{"compound": "tetragonal FrLiZnPo2", "space_group": "I-4m2", "method": "DFT-HSE06", "formation energy [eV per atom]": -0.84}
{"compound": "tetragonal Ti2Ge", "space_group": "I4/mmm", "system": "substitutional lead on the germanium site (Pb_Ge), 1-in-10 replacement", "method": "DFT-r2SCAN", "substitution energy [eV]": 1.85}
{"compound": "monoclinic TaNbP2", "space_group": "Pc", "system": "substitutional oxygen on the phosphorus site (O_P) (next to 1 Nb and 5 Ta), 1-in-16 replacement", "method": "DFT-PBEsol", "theoretical gap between filled and empty levels [eV]": 0.000}
{"compound": "trigonal Zr3TiAs4", "space_group": "P3m1", "system": "neutral arsenic-site vacancy (V_As) (site 2 of 4), 32 atoms per supercell, pure elements as reference", "method": "MACE-MPA-0 (machine-learned potential)", "formation energy [eV]": 3.62}